DFT results

HSE06 run on Ti5Nb (space group Amm2, orthorhombic), (010) slab, 9.8 Å thick (remark: doubtful: it includes the strain energy of another functional's geometry) finished: surface energy = 2.02 J/m2